Computed values

| Crystal | Symmetry | Method | Result |
|---|---|---|---|
| CaF6Ti | Fm-3m | r2SCAN | mean Bader charge on calcium atoms 1.73 e; mean Bader charge on titanium atoms 2.58 e; mean Bader charge on fluorine atoms -0.72 e |
| PbCl2-type BaBrCl | Pnma | r²SCAN+rVV10 | mean Bader charge on barium atoms 1.59 e; mean Bader charge on bromine atoms -0.79 e; mean Bader charge on chlorine atoms -0.81 e |
| Ca2Ir2Sn | C2/c | r2SCAN | mean Bader charge on calcium atoms 1.38 e; mean Bader charge on iridium atoms -1.43 e; mean Bader charge on tin atoms 0.09 e |
| C6H13NO4 | P2/c | r²SCAN+rVV10 | mean Bader charge on carbon atoms 0.67 e; mean Bader charge on hydrogen atoms 0.16 e; mean Bader charge on oxygen atoms -1.25 e; mean Bader charge on nitrogen atoms -1.12 e |
| MgPtZn11 | C2/m | r2SCAN | mean Bader charge on magnesium atoms 1.62 e; mean Bader charge on platinum atoms -1.36 e; mean Bader charge on zinc atoms -0.02 e |
| GaIrV6 | Amm2 | r2SCAN | mean Bader charge on vanadium atoms 0.50 e; mean Bader charge on iridium atoms -2.20 e; mean Bader charge on gallium atoms -0.80 e |
| InMgY2 | Fm-3m | r2SCAN | mean Bader charge on yttrium atoms 1.25 e; mean Bader charge on magnesium atoms -0.05 e; mean Bader charge on indium atoms -2.45 e |
| C24H20Cd2Cl2N12O2 | P-1 | r²SCAN+rVV10 | mean Bader charge on cadmium atoms 1.27 e; mean Bader charge on carbon atoms 0.27 e; mean Bader charge on oxygen atoms -1.19 e; mean Bader charge on nitrogen atoms -0.78 e; mean Bader charge on hydrogen atoms 0.20 e; mean Bader charge on chlorine atoms -0.71 e |
| Cr7Ta6 | R-3m | r2SCAN | mean Bader charge on tantalum atoms 0.43 e; mean Bader charge on chromium atoms -0.37 e |
| Na2SrUF8 | I-4m2 | r²SCAN+U | mean Bader charge on sodium atoms 0.92 e; mean Bader charge on strontium atoms 1.72 e; mean Bader charge on uranium atoms 2.89 e; mean Bader charge on fluorine atoms -0.81 e |
| Sc2Sn4Zr3 | P2_1/c | r2SCAN | mean Bader charge on scandium atoms 1.47 e; mean Bader charge on zirconium atoms 1.16 e; mean Bader charge on tin atoms -1.60 e |
| AgBa6InPt | P312 | r2SCAN | mean Bader charge on barium atoms 0.97 e; mean Bader charge on platinum atoms -2.00 e; mean Bader charge on silver atoms -1.61 e; mean Bader charge on indium atoms -2.17 e |
| C10H6O2S2 | P21/c | r²SCAN+rVV10 | mean Bader charge on carbon atoms 0.10 e; mean Bader charge on hydrogen atoms 0.11 e; mean Bader charge on oxygen atoms -1.17 e; mean Bader charge on sulfur atoms 0.35 e |
| AgBiBr5Cs | C2/c | r²SCAN+rVV10 | mean Bader charge on cesium atoms 0.86 e; mean Bader charge on silver atoms 0.50 e; mean Bader charge on bismuth atoms 1.53 e; mean Bader charge on bromine atoms -0.58 e |
| Ni8P2Sb | C2/m | r2SCAN | mean Bader charge on nickel atoms 0.07 e; mean Bader charge on antimony atoms 0.20 e; mean Bader charge on phosphorus atoms -0.36 e |
| MnS14Si2Y6 | P3 | r2SCAN | mean Bader charge on yttrium atoms 2.05 e; mean Bader charge on manganese atoms 1.22 e; mean Bader charge on silicon atoms 2.72 e; mean Bader charge on sulfur atoms -1.36 e |
| KPuS2 | R-3m | r²SCAN+rVV10 | mean Bader charge on potassium atoms 0.80 e; mean Bader charge on plutonium atoms 1.82 e; mean Bader charge on sulfur atoms -1.31 e |
| Ti5Co | Cmcm | r2SCAN | mean Bader charge on titanium atoms 0.45 e; mean Bader charge on cobalt atoms -2.24 e |
| CaCu | Cmcm | r2SCAN | mean Bader charge on calcium atoms 1.30 e; mean Bader charge on copper atoms -1.30 e |
| Ag5Ba4Pt2 | P2/m | r2SCAN | mean Bader charge on barium atoms 1.27 e; mean Bader charge on platinum atoms -1.12 e; mean Bader charge on silver atoms -0.57 e |
| CuGe6Y2 | Amm2 | r2SCAN | mean Bader charge on yttrium atoms 1.64 e; mean Bader charge on copper atoms -0.40 e; mean Bader charge on germanium atoms -0.48 e |
| Cu2Ga7Y3 | Cmmm | r2SCAN | mean Bader charge on yttrium atoms 1.62 e; mean Bader charge on copper atoms -0.69 e; mean Bader charge on gallium atoms -0.50 e |
| Cd2AsCl2 | P21/c | r²SCAN+rVV10 | mean Bader charge on cadmium atoms 0.87 e; mean Bader charge on arsenic atoms -0.41 e; mean Bader charge on chlorine atoms -0.66 e |
| GeHfPt2 | Cmcm | r2SCAN | mean Bader charge on platinum atoms -1.05 e; mean Bader charge on hafnium atoms 1.92 e; mean Bader charge on germanium atoms 0.18 e |
| Pd6Pt5Sn | Cmmm | r2SCAN | mean Bader charge on palladium atoms 0.02 e; mean Bader charge on platinum atoms -0.24 e; mean Bader charge on tin atoms 1.08 e |
| Ge2PtRh | Pmc2_1 | r2SCAN | mean Bader charge on rhodium atoms -0.41 e; mean Bader charge on platinum atoms -0.66 e; mean Bader charge on germanium atoms 0.54 e |
| Sc3ZnAl | Cmcm | r2SCAN | mean Bader charge on scandium atoms 1.13 e; mean Bader charge on zinc atoms -1.38 e; mean Bader charge on aluminum atoms -1.74 e |
| ordered K0.75Na0.25TlBr2 | R-3m | r²SCAN+rVV10 | mean Bader charge on potassium atoms 0.83 e; mean Bader charge on sodium atoms 0.89 e; mean Bader charge on thallium atoms 0.67 e; mean Bader charge on bromine atoms -0.76 e |
| AlY2Zn2 | Immm | r2SCAN | mean Bader charge on yttrium atoms 1.51 e; mean Bader charge on zinc atoms -1.46 e; mean Bader charge on aluminum atoms -0.09 e |
| ScI3 | R-3 | r²SCAN+rVV10 | mean Bader charge on scandium atoms 1.80 e; mean Bader charge on iodine atoms -0.60 e |
| C12H12N2O4S2 | C2/c | r²SCAN+rVV10 | mean Bader charge on carbon atoms 0.43 e; mean Bader charge on hydrogen atoms 0.16 e; mean Bader charge on oxygen atoms -1.18 e; mean Bader charge on nitrogen atoms -1.30 e; mean Bader charge on sulfur atoms 0.15 e |
| Mn3S6Ti | R3 | r2SCAN | mean Bader charge on manganese atoms 1.34 e; mean Bader charge on titanium atoms 1.85 e; mean Bader charge on sulfur atoms -0.98 e |